Calculated properties

crystal; case; theory; remark; result
non-crystalline In–Ga–Zn oxide with [In]:[Ga]:[Zn] = 3:1:2; "O atom (bonded to 2 In, 1 Ga and 1 Zn; 3.82 Å from the defect) at interstitial H (charge -1; as a hydroxyl; nearest metals Zn at 2.6 Å, In at 2.8 Å, Ga at 2.8 Å, In at 2.8 Å and Zn at 2.9 Å)"; HSE06 on r²SCAN geometries; "such values missed their lab check; a learned potential made the glass; it may ionize in a larger cell; metals trap two of the electrons, and in HSE06 such forms are almost never as stable as charge +1"; quadrupole coupling C_Q of ¹⁷O 4.56 MHz
amorphous gallium-zinc oxide (5:1 Ga:Zn); "O atom (bonded to 3 Ga; 2.08 Å from the defect) at an O vacancy (charge 0; the missing O was bonded to 3 Ga; nearest metals Ga at 1.5 Å, Ga at 1.5 Å, Ga at 2.0 Å, Ga at 3.2 Å and Zn at 3.3 Å)"; r2SCAN; "such values missed their lab check; a learned potential made the glass"; "quadrupole coupling C_Q of ¹⁷O 2.43 MHz; field-gradient asymmetry η 0.60"